Simulation summary

We ran binary-encounter-Bethe (BEB) theory on G0W0 levels//ωB97X-D3(BJ) on gaseous PHF (name: fluorohydridophosphorus) (remark: not checked against measurements) and found that its total ionization cross section at an incident electron energy of 10 eV is 0.0381 Å², its total ionization cross section at an incident electron energy of 12 eV is 0.240 Å², its total ionization cross section at an incident electron energy of 15 eV is 0.760 Å², its total ionization cross section at an incident electron energy of 20 eV is 1.69 Å², its total ionization cross section at an incident electron energy of 30 eV is 3.22 Å² and its total ionization cross section at an incident electron energy of 50 eV is 4.50 Å².
We ran ωB97M-V//ωB97X-D3(BJ) on gaseous TaF3(NiPr2) (name: (diisopropylamido)trifluorotantalum) (remark: not checked against measurements) and found that its adiabatic electron affinity (rearranged anion) is 1.12 eV.
When Sb_Ga in beta-Ga2O3 (space group C2/m, No. 12) (charge +1, spin 1/2, on the Ga site with 6 O at a mean 2.00 Å, about Cs symmetry, nucleus: O with 3 Ga at 1.89 to 2.12 Å and 1 Sb at 2.17 Å, 2.17 Å from the atom with the most spin, mean of 2 alike) is calculated with r2SCAN on HSE06 geometries (remark: this charge is never the stable one), the oxygen-17 quadrupole coupling constant (QCC) is -2.11 MHz and the integrated spin magnetization in the atom's Voronoi volume is 0.084 electrons.
We ran PBEsol ΔSCF on r2SCAN+rVV10 geometries on an O atom (bonded to H and O, and to Si of the surface) of intact adsorbed H2O2 on bare Si0.5Ge0.5(100), with buckled dimers (p(2×2)) (coverage 0.82 per nm²) (remark: one random arrangement of the alloy; at best metastable, as a reacted form is lower; less sure, as electrons probably drifted into a level that the hole pulls down) and found that its O 1s BE (vs. E_vac of the adsorbate-free surface, one-point calibration to experiment) is 539.08 eV.
We ran r2SCAN meta-GGA on Br trapped at a vacancy of N in TiAlN2 (space group I41/amd) (remark: not checked against measurements; the small cell strains the interstitial, raising its energy) and found that its log₁₀ c_v for 50% Br trapping at 100 °C (c_v in vacancies per host atom) is -84.0, its log₁₀ c_v for 50% Br trapping at 400 °C (c_v in vacancies per host atom) is -46.4 and its log₁₀ c_v for 50% Br trapping at 800 °C (c_v in vacancies per host atom) is -29.0.
When thermal ALD of molybdenum films on Mo(111) from MoCl5, with B2H6 as the second reactant (doses: 10 Pa for 2 s then 100 Pa for 10 s, with 5 s purges) is calculated with a mean-field microkinetic model on rev-vdW-DF2 (worse than guessing on published processes) (remark: this model missed its lab check; saturation is unsure, as dense layers rebuild the surface; etching; that may be false, as this functional puts deposition too far uphill), the net growth per cycle (GPC) of Mo at 200 °C is -1.0 atoms/nm², the net growth per cycle (GPC) of Mo at 300 °C is -0.95 atoms/nm² and the net growth per cycle (GPC) of Mo at 400 °C is -1.1 atoms/nm².
We ran r2SCAN meta-GGA on an O atom (bonded to 2 In and 2 Ga; to 2 In and 1 Ga without the defect; 3.77 Å from the defect) at an O vacancy (charge +2; the missing O was bonded to 3 In and 1 Ga; nearest metals In at 2.3 Å, In at 2.3 Å, Ga at 2.5 Å, In at 2.9 Å and Ga at 3.6 Å) in amorphous In-Ga oxide (In:Ga = 1:2) (remark: not checked against measurements; a learned potential made the glass; includes a lasting rearrangement of the glass; without the cell's charged background, about 0.2 eV higher per unit of positive charge; with the core hole its sign may differ) and found that its O 1s XPS binding energy shift (initial-state approximation) referenced to the mean of all O sites in the defect-free film is -0.23 eV and its initial-state O 1s core-level binding energy shift relative to the same atom in the defect-free structure is 0.49 eV.
When vacant O site near the boundary between non-crystalline Hf0.5Zr0.5O2 and non-crystalline SiO2 (1.2 Å into the amorphous Hf0.5Zr0.5O2 from interface 1, total charge 0, reaction: the O vacancy + H2 → 2 H on its cations) is calculated with HISS (remark: one path at one site in one model; may include a change elsewhere in the stack; the start differs between HSE06 and r2SCAN; not checked against measurements), the formation energy of the initial state from the neutral site and gas-phase H2 is 0.23 eV.
When Nb_C in cubic diamond (C) (charge 0, spin 1/2, about D2d symmetry, nucleus: Nb with 12 C at 1.89 to 2.59 Å, part of the defect and with the most spin) is calculated with HSE06 hybrid DFT (remark: not checked against measurements), the ⁹³Nb quadrupolar coupling constant (C_Q) is -57.8 MHz and the nuclear quadrupole coupling asymmetry η is 0.00.
When the recoil ejection of HfCl4 from the surface of clean amorphous HfO2 after addition of HCl at 7.5 nm⁻² (kick along the outward normal to the group HfCl4 as a whole with ligands that it shared with its neighbours, which has 2 Hf-Cl and 2 Cl-Hf bonds to the surface and whose Hf lies 2.09 Å below the highest atom, 1.19 nm² cell at 0 K) is calculated with PBEsol on r2SCAN geometries (remark: not checked against measurements; a learned potential made the glass), the unrelaxed removal energy of neutral HfCl4 (all atoms fixed) is 4.49 eV.
We ran harmonic transition-state theory on RPBE//rev-vdW-DF2 on the reaction Rh(CH3C(O)CHC(CH2)O)(C2H4)2* → Rh(C2H4)2* + CH3C(O)CHC(CH2)O* on Rh(100) (remark: the barrier may be too low, as DFT didn't follow the whole path; the saddle is mainly another motion than the bond's breaking) and found that its base-10 logarithm of the forward reaction rate constant in s⁻¹ at 200 °C is 6.8, its base-10 logarithm of the forward reaction rate constant in s⁻¹ at 300 °C is 7.8, its base-10 logarithm of the forward reaction rate constant in s⁻¹ at 400 °C is 8.4 and its log₁₀(k_−1/s⁻¹), reverse step, per site with θ = 1 for each reacting adsorbate, T = 300 °C is 3.4.
When a Zn atom (bonded to 4 O; 3.25 Å from the defect) at an O vacancy holding one H (charge -1; as H on metal; the missing O was bonded to 1 In, 1 Ga and 1 Zn; nearest metals Ga at 1.6 Å, In at 1.9 Å, Zn at 1.9 Å, Ga at 3.2 Å and In at 3.5 Å) in InGaZnO4 quenched into the amorphous state at 3 K ps⁻¹ is calculated with HSE06 on r2SCAN geometries (remark: such values missed their lab check; a learned potential made the glass; metals trap two of the electrons, and in HSE06 such forms are almost never as stable as charge +1; includes a lasting rearrangement of the glass; the sign means little, as η is near 1), the ⁶⁷Zn C_Q is 21.1 MHz.